{"compound": "the second transition state in the aqueous oxidation of the Si-Si bond of Si(NH2)3-SiH3 (a cluster model of silicon-rich nitride) by HO2⁻", "system": "3 further explicit waters, etchant at 1 mol/L, multistep oxidation; at this point: Si-O forms, Si-Si breaks and O-O breaks", "method": "B3LYP-D4/C-PCM", "Si-Si distance (bond to the leaving group) [Å]": 2.535, "magnitude of the imaginary frequency [cm-1]": 336}
{"compound": "superlattice of alternating (001) layers of perovskite BaTiO₃ and CaTiO₃", "system": "1 and 1 cation planes in turn, stress-free, space group Pmm2, pseudocubic axes a ≤ b", "method": "GGA-PBEsol", "remark": "not checked against measurements; the cell is polar, so this may be a frozen ferroelectric's response; its symmetry isn't settled", "ionic polarization from formal charges [μC/cm²]": 40.3}
{"compound": "tetragonal (P42/nmc) HfO2 with C on 3.12% of the anion sites and compensating vacancies on 3.12% of the O sites", "system": "stress-free, Hf32C2O60 cell", "method": "r2SCAN+rVV10", "remark": "this method missed its lab check; the tetragonal cell is distorted, and is tetragonal only on average", "mean static permittivity (at fixed strain)": 37.7, "lowest principal static permittivity (at fixed strain)": 21.5, "middle principal static permittivity (at fixed strain)": 39.3, "highest principal static permittivity (at fixed strain)": 52.3}
{"compound": "Bi on W's site in amorphous W64B20N16", "system": "mean over sites", "method": "r²SCAN", "remark": "not checked against measurements; a learned potential made the glass", "substitution energy (against bulk Bi and bulk W) [eV]": 4.38}
{"compound": "cubic aluminum phosphide", "system": "Cr-on-Al substitution, +1 charge state with 2 unpaired e⁻, excluding scattering by free carriers", "method": "HSE06 (partly with r2SCAN force constants) + T-matrix and Boltzmann transport", "remark": "the same calculation in r2SCAN missed its lab check on dopants that give free carriers; the defect's scattering is probably a little low; leaves out scattering by the defect's spin or reorientation", "lattice thermal conductivity at 300 K (1e17 defects/cm³) [W/(m K)]": 105, "lattice thermal conductivity at 300 K (1e18 defects/cm³) [W/(m K)]": 104, "lattice thermal conductivity at 300 K (1e19 defects/cm³) [W/(m K)]": 96.8, "lattice thermal conductivity at 300 K (1e20 defects/cm³) [W/(m K)]": 63.8, "lattice thermal conductivity at 300 K (1e21 defects/cm³) [W/(m K)]": 26.0}
{"compound": "amorphous indium zinc oxide with an atomic In:Zn ratio of 1:2", "system": "Zn atom (bonded to 4 O; 3.78 Å from the defect) at interstitial H (charge -1; as a hydroxyl; nearest metals Zn at 2.5 Å, Zn at 2.6 Å, Zn at 2.6 Å, In at 2.7 Å and In at 2.7 Å)", "method": "HSE06 on r2SCAN geometries", "remark": "such values missed their lab check; a learned potential made the glass; it may ionize in a larger cell; metals trap two of the electrons, and in HSE06 such forms are almost never as stable as charge +1; includes a lasting rearrangement of the glass", "quadrupole coupling C_Q of ⁶⁷Zn [MHz]": -15.0}
{"compound": "GaP(110) surface without adsorbates", "system": "reaction Zn (adatom) + Ga (top layer) → Zn (top layer) + Ga (adatom) (an adatom's exchange into the top layer), A = 1.25 nm² per surface cell", "method": "rev-vdW-DF2//r2SCAN+rVV10", "remark": "not checked against measurements", "reverse barrier [eV]": 1.35}
{"compound": "2H-MoTe₂ (P63/mmc) with 6.25% of the Te atoms replaced by As (1.6×10²¹ cm⁻³)", "system": "layered bulk crystal, periodic neutral dopants, pristine r2SCAN+rVV10 cell, no SOC", "method": "TASK on r2SCAN+rVV10 geometries", "remark": "not checked against measurements; its carriers are neither clearly free nor bound", "shift on doping of the lowest level into which the conduction band edge splits [eV]": 0.059, "spectral weight of the lowest level into which the conduction band edge splits [%]": 80, "shift on doping of the second-lowest level into which the conduction band edge splits [eV]": 0.170, "spectral weight of the second-lowest level into which the conduction band edge splits [%]": 11}
{"compound": "monoclinic ZrO2", "space_group": "P21/c", "system": "La on Zr's site next to Y on Zr's site, in its lowest form at each charge", "method": "DD-r2SCAN", "remark": "the pair may not be bound; not checked against measurements", "relaxation volume (charge -2, Fermi level at the valence band top) [Å³]": 21.8, "relaxation volume (charge -2, Fermi level at the conduction band bottom) [Å³]": 21.2, "slope of the formation energy with tensile biaxial strain in the (001) plane (charge -2, Fermi level at the valence band top) [meV/%]": -413, "slope of the formation energy with tensile strain under uniaxial stress along [100] (charge -2, Fermi level at the valence band top) [meV/%]": -183}
{"compound": "cubic indium oxide", "system": "Mo-on-In substitution complexed with an In vacancy, In sites with 6 O ligands, mean bond length 2.19 Å, and 6 O ligands, mean bond length 2.19 Å, net spin moment 1 μB when the charge is +3 and 0 μB when it is +2", "method": "r²SCAN", "remark": "one charge is never the lowest (negative U); a lower electronic state was found; from an extrapolated curve; such barriers missed their lab check, and real ones can be far lower", "Marcus capture barrier (electron capture at charge +3) [eV]": 0.00}
{"compound": "reaction Ni(CH3NC(CH3)NCH2)* → Ni* + CH3NC(CH3)NCH2* on Ni/Si-terminated NiSi(010) (axes b < a < c)", "method": "harmonic transition-state theory on optB88-vdW//rev-vdW-DF2", "remark": "the same calculation in rev-vdW-DF2 missed its lab check on barriers; the barrier may be far too high, as the top wasn't joined to the reactant; no saddle, as the path falls straight to the products", "log10 of the forward rate constant in s⁻¹ (200 °C)": 8.0, "log10 of the forward rate constant in s⁻¹ (300 °C)": 8.6, "log10 of the forward rate constant in s⁻¹ (400 °C)": 9.1, "log10 of the backward rate constant in s⁻¹ (300 °C, per site at unit coverages)": 8.7}
{"compound": "reaction MoH2(EtCp)2* → MoH(EtCp)2* + H* on Mo(110) precovered with 9.1 O per nm²", "system": "in-plane cell area 1.75 nm²", "method": "RPBE//rev-vdW-DF2", "energy of the transition state relative to the gas-phase reactant [eV]": -0.21, "energy of the transition state less that on the clean surface, both relative to the gas [eV]": 1.75}
{"compound": "wurtzite aluminum nitride", "system": "Ca-on-Al substitution complexed with a Hf-on-Al substitution, charge +1, spin 1/2, about C1 symmetry, nucleus: Al with 4 N at 1.85 to 1.90 Å, 1.9 Å from the atom with the most spin, the higher in isotropic coupling's size of 2 such", "method": "HSE06", "quadrupole coupling eQVzz/h of ²⁷Al [MHz]": 6.57, "field-gradient asymmetry η": 0.77, "net spin on the atom (in its Voronoi cell) [electrons]": -0.005, "net s spin on the atom (in its PAW sphere) [electrons]": -0.003, "net p spin on the atom (in its PAW sphere) [electrons]": -0.006, "net d spin on the atom (in its PAW sphere) [electrons]": 0.003}
{"compound": "reaction Al(N(CH3)2)2(Cp)* → Al(N(CH3)2)(Cp)* + N(CH3)2* on Al/Cu-terminated η2-CuAl(001) (axes b < c < a)", "method": "RPBE//rev-vdW-DF2", "energy of the transition state relative to the gas-phase reactant [eV]": -0.68}
{"compound": "dissociation of adsorbed CH₂CCH₂ into CH₂CCH* and H* on Al-terminated NiAl(100)", "method": "RPBE//rev-vdW-DF2", "activation barrier from the adsorbed reactant [eV]": 1.12, "energy of the transition state relative to the gas-phase reactant [eV]": -0.92}
{"compound": "a-InGaZnO₄ with 6.9 surface OH sites per nm²", "system": "band of the Ga-O stretch of O bonded to Ga and Si (mixed with the Si-O stretch of O bonded to Ga and Si; symmetric Si-C stretch of CH3 bonded to Si; one mode per cell) at the reacting site after the step O-H* + SiMe3(NMe2) → O-SiMe3* + HNMe2, in-plane cell area of 1.2 nm²", "method": "r2SCAN+rVV10", "remark": "one small patch, and a learned potential made the glass; the product may have lower forms", "mean length of the stretching bonds [Å]": 1.778, "Cartesian force constant between the bond's two atoms (along the bond) [eV/Å²]": 19.3, "share of the named motion in the band [%]": 47}